Computed values

## 4H-SiC, silicon on the carbon site next to a carbon self-interstitial (Si_C–C_i), 4H polytype, charge +1, spin 1/2, on the quasi-cubic site of C, about Cs symmetry, nucleus: Si with 3 C at 1.85 to 1.87 Å and 1 Si at 2.18 Å, 2.93 Å from the atom with the most spin, mean of 2 alike
DD-PBE0 on HSE06 geometries results
remark: this charge is never the stable one
atomic spin population (Voronoi partitioning): 0.042 electrons

## otherwise H-saturated Si(110), reaction CH3* + H* → CH4(g) (recombinative desorption) at two top atoms that face each other across a trough (Ge-CH3 and Ge-H), periodic surface cell, 1.25 nm²
transition-state theory on rev-vdW-DF2//r2SCAN+rVV10 results
remark: r2SCAN+rVV10 missed its lab check on barriers; a state with two lone dangling bonds may have a lower, spin-polarized form
log10 of the rate constant in s⁻¹ from the start of the path at 400 °C: -2.6
log10 of the rate constant in s⁻¹ from the start of the path at 600 °C: 1.0
log10 of the rate constant in s⁻¹ from the start of the path at 800 °C: 3.3
log10 of the rate constant in s⁻¹ from the start of the path at 1000 °C: 4.8

## aqueous oxidation of the Si-B bond of SiH2(OH)-BH3⁻ (a cluster model of boron-doped silicon) by peracetic acid with HF, one-step oxidation mechanism, with 3 additional explicit waters, etchant as a preformed complex at 1 M
LC-ωPBE-D3(BJ)/SMD//B3LYP-D4 results
remark: this method missed its lab check
Gibbs free energy of the reactant complex relative to the separated reactants at 25 °C: 16.8 kJ/mol
transition-state free energy relative to infinitely separated reactants at 25 °C (Si–O and B–O bonds form as Si–B and O–O bonds break): 120.2 kJ/mol
Gibbs free energy change from the separated reactants to the product complex at 25 °C: -472.4 kJ/mol

## cubic Y2O3 (space group Ia-3), manganese substitutional on yttrium, Y site with O coordination number 6 and average bond distance 2.28 Å, supercell moment 3 μB for charge +1, 4 μB for charge 0
r2SCAN + one-dimensional multiphonon theory with HSE06 coupling results
remark: from an extrapolated curve; other routes probably dominate; depends on where the coupling is taken; such values missed their lab check badly, and real capture can be far faster
electron-capture cross section of the +1 charge state at 300 K, direct multiphonon process: 4.4e-17 cm²